| crystal | space group | theory | volume [Å³/atom] |
|---|---|---|---|
| SrGa2S4 | I422 | SCAN | 23.7 |